Calculated properties

HSE06 predicts that AlCuBaSi2 [I-4m2, tetragonal] (+0.8% uniaxial strain along [001]) has a V/N of 19.9 Å³ per atom.
r²SCAN gives Pt2InF8 [C2/m] (+1% biaxial strain in the (010) plane) an electronic density of states near the Fermi level (within about 0.4 eV) of 0.215 states/eV per atom.
LDA predicts that SrBa2TeO6 [R-3, rhombohedral] has a V/N of 15.2 Å³ per atom.
MACE-MPA-0 (machine-learned potential) predicts that Au2BaO2 [I41/amd, tetragonal] has a V/N of 19.3 Å³ per atom.
r2SCAN+D3(BJ) gives H4SnP2F2 [C2/m, monoclinic] a lattice constant a of 12.28 Å, a length of lattice vector b of 3.999 Å, a unit-cell edge length c of 5.428 Å, a volumetric mass density of 2.880 g/cm³, a mean nearest-neighbour (NN) spacing of 1.609 Å and a lattice angle β of the conventional cell of 105.5 deg.
MACE-MPA-0 (machine-learned potential) gives Cs3SbTe3 [R3m, rhombohedral] a modulus of rigidity (Hill average) of 2.51 GPa, a modulus of elasticity (Hill average) of 6.45 GPa, a C11 of 5.79 GPa, a C12 of 1.96 GPa, a C13 of 4.66 GPa and a C33 of 21.21 GPa.
r²SCAN gives Ca2AsP3N8 [P1, triclinic] an effective mass of electrons of 0.95 m_e.
r²SCAN gives ordered In0.6Al0.4P0.4As0.6 [Imm2, orthorhombic] (+4.5% shear strain between [100] and [001]) a calculated bandgap energy of 1.07 eV.